compound; space group; functional; ΔHf [eV atom⁻¹]; experimental value
titanium monoboride; Pnma, No. 62; DFT (r2SCAN); -0.89; formation enthalpy -160.2 kJ/mol (orthorhombic, 298 K)
RuPdSi2; Pmn21; PET-OMat-S (machine-learned potential); -0.58; -
GePbCSn; R3m, No. 160; rev-vdW-DF2; 0.81; -
Pd₃Sn; Pmmn, No. 59; DFT-PBEsol; -0.52; -